compound; case; functional; remark; shortest bond length Ir-Ir [Å]; longest bond length Ir-Ir [Å]; bond length Ir-C (to the adsorbate) [Å]; bond length Ir-Si (to the adsorbate) [Å]
clean (111) surface of iridium; "surface Ir atom (bonded to 9 Ir, and to C and Si of the adsorbate; 0.4 Å above the adsorbate-free surface's top heavy atom; one of 2 alike) beside reacted SiMe3(NHSiMe3) (split into C4H13NSi2 (on Ir) and 2 × CH3 (on Ir)), coverage 0.98 per nm²"; r2SCAN+rVV10; other products may be lower; 2.71; 3.02; 2.14; 2.37